| formula | space group | system | functional | remark | result |
|---|---|---|---|---|---|
| RbO4Cl | No. 216 | - | DFT (PBE) | - | lowest zone-center optical phonon frequency (negative if imaginary) -54.59 cm⁻¹; ⟨ε_∞⟩ 2.054 |
| rutile (titanium dioxide) | - | - | DFT (PBEsol) | doubtful | lowest zone-center optical phonon frequency (negative if imaginary) 82.84 cm⁻¹ |
| ZnHgSeTe | No. 160 | - | DFT (PBEsol) | - | lowest zone-center optical phonon frequency (negative if imaginary) 20.14 cm⁻¹ |
| zinc-blende cadmium selenide | No. 216 | +3% [001] uniaxial strain, lateral dimensions fixed | PET-OMat-S (machine-learned potential) | - | lowest zone-center optical phonon frequency (negative if imaginary) 145.7 cm⁻¹ |